optPBE-vdW gives monoclinic Y3LuW4N12 in C2 (remark: doubtful: it includes the strain energy of another functional's geometry) a mixing energy relative to YWN3 and LuWN3 in the C2/c structure of -4.817 meV per atom.